DFT results

α-cristobalite SiO2(101) with 4.9 single silanols per nm², reaction O-WF5* + MeOH → O-WF4(OMe)* + HF (co-reactant's ligand exchange; following O-H* + WF6 → O-WF5* + HF; the grafted W is bonded to one O of the surface), 1.63 nm² cell by transition-state theory on HSE06-D3(BJ)//r²SCAN+rVV10 (remark: r2SCAN+rVV10 missed its lab check on barriers) → log10(r/s⁻¹) per free site from the gas at 1 Torr and 100 °C -3.6, log10(r/s⁻¹) per free site from the gas at 1 Torr and 200 °C -2.9, log10(r/s⁻¹) per free site from the gas at 1 Torr and 300 °C -2.5, log10(r/s⁻¹) per free site from the gas at 1 Torr and 400 °C -2.2, log_10 k(100 °C) for barrier crossing by the adsorbed reactant (k in s⁻¹) -3.2, log_10 k(200 °C) for barrier crossing by the adsorbed reactant (k in s⁻¹) -0.4
β-Si₃N₄(0001) slab with 6.0 NH₂ and 6.0 NH surface sites per nm², reaction N-AlMeCl* + N2H4 → N-AlCl(NHNH2)* + CH4 (co-reactant's ligand exchange; following N-H* + AlMe2Cl → N-AlMeCl* + CH4; the grafted Al is bonded to one N and two NH2 of the surface), lateral cell size 1.50 nm² by transition-state theory on RPBE//r²SCAN+rVV10 (remark: r2SCAN+rVV10 missed its lab check on barriers) → log10(r/s⁻¹) per free site from the gas at 1 Torr and 100 °C -17.8, log10(r/s⁻¹) per free site from the gas at 1 Torr and 200 °C -13.8, log10(r/s⁻¹) per free site from the gas at 1 Torr and 300 °C -11.1, log10(r/s⁻¹) per free site from the gas at 1 Torr and 400 °C -9.2